HSE06 (relaxed in HSE06) run on one F atom replacing one O atom in a-InGaZnO₄, at an O site originally bonded to Ga at 1.85 Å, Zn at 2.05 Å, In at 2.16 Å, In at 2.55 Å, Fermi level at the conduction band minimum, against ½F2 and ½O2 (remark: a learned potential made the glass; not checked against measurements; one site in one model) finished: formation energy (charge +1) = -0.79 eV, formation energy (charge -1) = 0.51 eV